Li3Rh4As (R-3m) by phonons alone in r2SCAN, at 300 K -> electron MFP at 300 K from r²SCAN 6.7 nm
HfTaCP (P6<sub>3</sub>mc) by DFT (r2SCAN) -> modulus of rigidity (G) 152 GPa, Young's modulus (Y) 372 GPa
BeSeO<sub>4</sub> (P3<sub>1</sub>21) by r2SCAN+rVV10 -> volume 11.3 Å³/atom
BaLaSbTe (R3m), (10-14) face by DFT (r2SCAN) -> surface energy γ 0.40 J/m^2
W3MoTe8 (P63/mmc), temperature: 900, bands: hse06, carriers: electrons, doping: 19 by perturbation theory (r2SCAN) -> ε<sub>∞</sub> (AMSET input) 14.7
hcp Ag (P6<sub>3</sub>/mmc) by DFT (r2SCAN) -> formation energy 0.01 eV per atom
wurtsalt ZnZrN<sub>2</sub> (P3m1) by r2SCAN, quasi-harmonic to first order -> direction-averaged linear expansion coefficient α<sub>L</sub>(300 K) computed with the r2SCAN functional 8.1 ppm/K, average linear thermal expansion coefficient from 300 to 1000 K calculated with r2SCAN 9.4 ppm/K, average Grüneisen parameter at 300 K (r2SCAN) 1.74, isochoric temperature derivative of pressure at 300 K from r2SCAN 4.57 MPa/K
Be<sub>2</sub>PdO<sub>3</sub> (P4<sub>2</sub>/mmc), temperature: 300, mass of: Pd, mass: 65.4 by Boltzmann equation in r2SCAN, with Pd's mass set to 65.4 -> off-diagonal share of the phonon thermal conductivity at 300 K from r2SCAN Boltzmann transport with one atomic species assigned a different mass 0.57 %, Γ<sub>4ph</sub>/Γ<sub>total</sub> of heat-carrying phonons at 300 K (r2SCAN, BTE, mass of one element changed) 3.3 %, phonon mean free path at 50% cumulative lattice thermal conductivity at 300 K (BTE, r2SCAN, one element's mass changed) 60.9 nm, lattice thermal conductivity along the a axis at 300 K from the Boltzmann transport equation in r2SCAN with the atomic mass of one element changed 112.76 W m⁻¹ K⁻¹, κ<sub>L</sub> along b at 300 K (r2SCAN, phonon BTE, modified mass for one element) 112.76 W m⁻¹ K⁻¹, c-axis lattice thermal conductivity at 300 K from the Boltzmann transport equation in r2SCAN with the atomic mass of one element altered 34.12 W m⁻¹ K⁻¹
GaAl3N4 (R3m) by DFT (r2SCAN) -> bulk elastic modulus 207 GPa
ordered Ga<sub>0.5</sub>Al<sub>0.5</sub>Ge<sub>0.5</sub>Si<sub>0.5</sub>As (P3m1) by r2SCAN+rVV10 -> volume 22.1 Å³/atom
CdGa2SnP4 (P-42m), temperature: 300 by r2SCAN+rVV10 -> c-axis lattice thermal conductivity at 300 K from the Boltzmann transport equation with r2SCAN 29.21 W m⁻¹ K⁻¹
Cs<sub>2</sub>AlOHF<sub>5</sub> (P2<sub>1</sub>/c) by r2SCAN+rVV10 -> volume 16.6 Å³/atom
Na2Hf3S6 (C2/m) by DFT (r2SCAN) -> v<sub>F</sub> (rms) 5.72 10⁵ m/s, plasma frequency ω<sub>p</sub> along a 4.31 eV, b-axis plasma frequency 4.34 eV, plasma frequency along the c axis 1.59 eV
ZrSnO<sub>4</sub> (Cmmm) by DFT (PBEsol) -> volume 12.5 Å³/atom
Rb<sub>2</sub>Ag<sub>5</sub>Au<sub>5</sub> (Pmmm), (120) face by DFT (r2SCAN) -> work function 3.25 eV
LiMg2SbP (Cmcm), (100) surface by r2SCAN+rVV10 -> work function 4.00 eV
NiMn<sub>4</sub>O<sub>5</sub> (I4/m) by r2SCAN+U -> net magnetization 0.00 Bohr magnetons per atom
Ag<sub>2</sub>CuTaS<sub>4</sub> (P-42m), temperature: 300 by Boltzmann equation in PET-MAD, on a structure that the potential relaxed and DFT didn't -> directionally averaged lattice contribution to the thermal conductivity at 300 K (MLFF + BTE) 1.42 W m⁻¹ K⁻¹, highest principal lattice thermal conductivity at 300 K from the Peierls–Boltzmann equation with a machine-learned force field 1.59 W m⁻¹ K⁻¹, lattice thermal conductivity along the least conductive direction at 300 K (BTE, machine-learned potential) 1.33 W m⁻¹ K⁻¹, ratio of largest to smallest principal lattice thermal conductivity at 300 K from the phonon Boltzmann equation with a machine-learnt potential 1.20, average lattice thermal conductivity without isotope scattering at 300 K from the Boltzmann transport equation with a machine-learned interatomic potential 1.42 W m⁻¹ K⁻¹, mode-averaged relative phonon linewidth ⟨Γ/ω⟩ (MLFF + BTE, 300 K) 4.98 %
AgGaSeS (Cc) by DFT (r2SCAN) -> volume 23.1 Å³/atom
rutile NbO<sub>2</sub> (P4<sub>2</sub>/mnm) by DFT (r2SCAN) -> formation energy -2.74 eV per atom [measured: formation enthalpy = -797 kJ/mol (rutile type)]
RbFeF<sub>6</sub> (R-3), wavelength: 193 by HSE06 with independent particles -> α at 193 nm based on the HSE06 electronic structure 58.32 per μm, HSE06 high-frequency dielectric constant in the independent-particle approximation 2.94, Abbe number from the HSE06 band structure 15.4
CuMoO<sub>4</sub> (P2<sub>1</sub>/c), temperature: 150 by Boltzmann equation in r2SCAN+U (remark: without scattering by spins) -> average lattice thermal conductivity at 150 K from the Boltzmann transport equation with r2SCAN+U 1.70 W m⁻¹ K⁻¹, smallest principal value of the lattice thermal conductivity tensor at 150 K from the Boltzmann transport equation with r²SCAN+U 1.00 W m⁻¹ K⁻¹, lattice thermal conductivity anisotropy κ<sub>max</sub>/κ<sub>min</sub> at 150 K (r2SCAN+U, BTE) 3.04
La2GaAlO6 (P21/c), temperature: 300 by hybrid DFT (HSE06) -> lattice thermal conductivity (LTC) along the highest-LTC direction, HSE06-BTE, 300 K 5.10 W m⁻¹ K⁻¹, average lattice thermal conductivity without isotope scattering at 300 K from the Boltzmann transport equation using HSE06 4.48 W m⁻¹ K⁻¹, Γ<sub>4ph</sub>/Γ<sub>total</sub> of heat-carrying modes (300 K, BTE, HSE06) 11.5 %, phonon MFP at 50% of cumulative κ<sub>L</sub> at 300 K from the HSE06 Boltzmann transport equation 13.2 nm, phonon thermal conductivity along a at 300 K from the BTE with HSE06 force constants 4.74 W m⁻¹ K⁻¹, HSE06-BTE κ<sub>l</sub> ∥ b at 300 K 3.86 W m⁻¹ K⁻¹
LaB<sub>3</sub>O<sub>6</sub> (Pca2<sub>1</sub>) by DFT (r2SCAN) -> modulus of rigidity (G) 111 GPa, Young's modulus (Y) 270 GPa